Calculated properties

According to PBEsol, the (001) surface of CaPtGa2 intermetallic (space group Cmcm, orthorhombic) (3.5 Å film) has a work function of 3.6 eV.
According to PBEsol, the (001) surface of Ta5Mo2 (space group C2/m) (7.2 Å film) has a work function of 3.8 eV.
At the r2SCAN level, the (110) surface of FeRhPdZn intermetallic (space group F-43m, cubic) (4.2 Å film) shows a work function of 4.6 eV.
At the BEEF-vdW level, the (100) surface of PtIn5 intermetallic (space group P2_1/m, monoclinic) (12.5 Å film) shows a work function of 4.3 eV.
At the r²SCAN+D3(BJ) level, the (0001) surface of lithium zinc silicide Li2ZnSi (space group P6_3/mmc, hexagonal) (16.3 Å film) (remark: doubtful) shows a work function of 2.2 eV.
According to PBEsol, the (100) surface of iron rhodium germanide FeRh2Ge (space group I4/mmm, tetragonal) (4.0 Å film) has a work function of 4.7 eV.
At the r2SCAN level, the (100) surface of Ta3V2C5 (space group C2/m) (4.4 Å film) shows a work function of 4.3 eV.
At the PBEsol level, the (110) surface of ScRuNiZn (space group F-43m) (4.3 Å film) shows a work function of 3.5 eV.